DFT results

- gallium nitride (GaN), Sb_Ga: HSE06 (remark: a further charge may be stable) maximum stable charge state, q_max 2 e, lowest stable charge state 0.00 e
- tetragonal lead titanate (space group No. 99), Sb_Ti: r2SCAN with HSE06 band edges (remark: this method missed its lab check) maximum stable charge state, q_max 1 e, lowest stable charge state -1 e
- wurtzite beryllium oxide (space group No. 186), Ru_Be: r2SCAN with HSE06 band edges (remark: a further charge may be stable; the carriers may be the host's own; a charge may not be stable) maximum stable charge state, q_max 3 e
- cubic yttrium oxide, Bi_Y, on the 8a site with 6 O neighbours at a mean 2.28 Å: HSE06 (remark: a further charge may be stable) maximum stable charge state, q_max 2 e, lowest stable charge state -2 e
- germanium (Ge), As_Ge: DD-RSH-CAM (remark: this method missed its lab check) maximum stable charge state, q_max 1 e, lowest stable charge state 0.00 e
- 2V_S (adjacent, on opposite sides of the layer) in free-standing monolayer 1T-SnS2: HSE06 highest thermodynamically stable charge state 2 e, most negative stable charge state 0.00 e
- GeSi3 (space group No. 115), Rh_Si, an ordered alloy, on the 1c site with 4 Si neighbours at a mean 2.36 Å: HSE06 (remark: this method missed its lab check) maximum stable charge state, q_max 1 e, lowest stable charge state -1 e
- YAG (YAG), Sn_Al, on the 16a site with 6 O neighbours at a mean 1.92 Å: DD-RSH-CAM (remark: this method missed its lab check) maximum stable charge state, q_max 1 e, lowest stable charge state -1 e